First-principles data

| Crystal | Symmetry | Functional | Calculated electronic band gap [eV] |
|---|---|---|---|
| PbCaZnS3 | Cmcm | PBEsol | 1.95 |
| CoCu15 | P-6m2, no. 187 | HSE12s | 0.00 |